According to r²SCAN, H interstitial in the interfacial region of amorphous SiO₂ on the (-201) surface of β-Ga₂O₃ (0.1 Å into the β-Ga2O3 from interface 2, bonded to 1 O at charge +1, bonded to 1 Ga at charge -1) (remark: one site in one model; one charge is only metastable; the H stays a proton, with its electrons on the stack's own atoms; the same calculation in HSE06 missed its lab check) has a defect transition energy (+1/0) measured upward from the top of the β-Ga₂O₃ valence band of 4.44 eV.

According to TASK, a V_O–2H complex near the a-Al₂O₃/β-Ga₂O₃(-201) interface (3.1 Å into the a-Al₂O₃ from interface 1) (remark: one site in one model; one charge is only metastable; the passivant doesn't stay bonded at the defect; its depth differs with its charge; the same calculation in HSE06 missed its lab check) has a defect transition energy (+4/+3) measured upward from the top of the β-Ga₂O₃ valence band of 4.30 eV.